Computed values

rutile-type RuO2, uniaxial ε_[001] = +1%, ε⊥ = 0 by GGA-PBEsol (remark: without LO-TO splitting) → top zone-centre optical mode 707 cm⁻¹; vs experiment: unstrained RuO2 (rutile, P42/mnm): highest zone-centre phonon = 716 cm⁻¹ (single crystal, B2g, highest of Raman-active modes only, Raman scattering)
HfZr4Se10 (No. 71) by r2SCAN+D3(BJ) → DOS near EF (about ±0.4 eV) 0.474 states/eV per atom
NiPtSi2 (No. 11), 50% unlike-species pairs, Pm ordering by r²SCAN → DOS near EF (about ±0.4 eV) 0.303 states/eV per atom
MgGaTe2I (P2/m) by PET-OMAD-S (machine-learned potential) (remark: without LO-TO splitting) → top zone-centre optical mode 253 cm⁻¹